{"compound": "thiophene adsorbed on dried amorphous SiO2, with strained, exposed Si and 1.4 free OH per nm²", "system": "non-dissociative adsorption, θ = 0.69 nm⁻²", "method": "r2SCAN+rVV10", "remark": "one small patch, and a learned potential made the glass; the surface is metastable, as it has a lower form", "closest nonbonded contact between adsorbate C and surface H [Å]": 2.17}